Calculated properties

We ran HSE06 at r2SCAN's lattice on interstitial O next to interstitial O in monoclinic HfO2 [P21/c] (charge +2, C1 symmetry) and found that its mean distance from O to 2 O neighbours (for the defect's O with the shorter distance to its nearest O, 96-site cell, one k-point) is 1.428 Å and its bond length O-O (the 2nd shortest at the defect, 96-site cell, one k-point) is 1.457 Å.